Calculated properties

[r2SCAN+rVV10] wurtzite-type GaN with ytterbium substituted on 4.17% of the cation sites, stress-free, one quasi-random Ga46Yb2N48 cell, uniform polarization reversal through the layered hexagonal structure (remark: this method missed its lab check; real films switch at far lower fields): intrinsic coercive field from the maximum slope of the switching path, forward = 38.7 MV/cm, intrinsic Ec from the steepest slope of the path (backward) = 38.6 MV/cm
[DFT-PBEsol] wurtzite-type Al0.75Sc0.25N with lanthanum substituted on 8.33% of the cation sites, stress-free, one quasi-random Al32Sc12La4N48 cell, uniform polarization reversal through the layered hexagonal structure (remark: the same calculation in r2SCAN+rVV10 missed its lab check; real films switch at far lower fields): intrinsic coercive field from the maximum slope of the switching path, forward = 16.6 MV/cm, intrinsic Ec from the steepest slope of the path (backward) = 17.0 MV/cm
[r2SCAN+rVV10] wurtzite Al0.67Sc0.33N with hafnium substituted on 6.25% of cation sites and a compensating cation-vacancy concentration of 2.08% of cation sites, stress-free, one quasi-random Al28Sc16Hf3N48 cell, uniform polarization reversal through the layered hexagonal structure (remark: this method missed its lab check; real films switch at far lower fields): intrinsic coercive field from the maximum slope of the switching path, forward = 10.5 MV/cm, intrinsic Ec from the steepest slope of the path (backward) = 7.4 MV/cm
[DFT-r2SCAN] polar orthorhombic (Pca21) HfO2 with Al on 3.12% of the cation sites and Nb on 3.12% of the cation sites, stress-free, one quasi-random Hf30AlNbO64 cell, uniform polarization reversal with oxygen crossing the cation planes, through Pbcm (remark: the same calculation in r2SCAN+rVV10 missed its lab check; real films switch at far lower fields): intrinsic coercive field from the maximum slope of the switching path, forward = 16.7 MV/cm, intrinsic Ec from the steepest slope of the path (backward) = 16.4 MV/cm
[r2SCAN+rVV10] polar orthorhombic (Pca21) HfO2 with La on 12.5% of the cation sites and Nb on 12.5% of the cation sites, stress-free, one quasi-random Hf24La4Nb4O64 cell, uniform polarization reversal with oxygen crossing the cation planes, through Pbcm (remark: this method missed its lab check; real films switch at far lower fields): intrinsic coercive field from the maximum slope of the switching path, forward = 14.1 MV/cm, intrinsic Ec from the steepest slope of the path (backward) = 13.9 MV/cm
[DFT-PBEsol] charge-compensated Gd/Sc co-doped polar orthorhombic HfO2 (Pca2_1) with Gd on 6.25% and Sc on 6.25% of cation sites and vacancies on 3.12% of O sites, stress-free, one quasi-random Hf28Gd2Sc2O62 cell, uniform polarization reversal with the polar and spacer layers swapping roles (remark: the same calculation in r2SCAN+rVV10 missed its lab check; real films switch at far lower fields): intrinsic coercive field from the maximum slope of the switching path, forward = 9.6 MV/cm, intrinsic Ec from the steepest slope of the path (backward) = 7.7 MV/cm
[DFT-r2SCAN] HfO2 in the polar orthorhombic Pca2_1 structure with W replacing 12.5% of the cations and 6.25% of the cation sites left empty for charge compensation, stress-free, one quasi-random Hf26W4O64 cell, uniform polarization reversal with the polar and spacer layers swapping roles (remark: the same calculation in r2SCAN+rVV10 missed its lab check; real films switch at far lower fields): intrinsic coercive field from the maximum slope of the switching path, forward = 12.0 MV/cm, intrinsic Ec from the steepest slope of the path (backward) = 11.0 MV/cm
[DFT (LDA)] polar orthorhombic (Pca21) ZrO2 with Fe on 6.25% of the cation sites and compensating vacancies on 1.56% of the O sites, stress-free, one quasi-random Zr30Fe2O63 cell, uniform polarization reversal with oxygen crossing the cation planes, through Pbcm (remark: the same calculation in r2SCAN+rVV10 missed its lab check; real films switch at far lower fields): intrinsic coercive field from the maximum slope of the switching path, forward = 13.7 MV/cm, intrinsic Ec from the steepest slope of the path (backward) = 13.0 MV/cm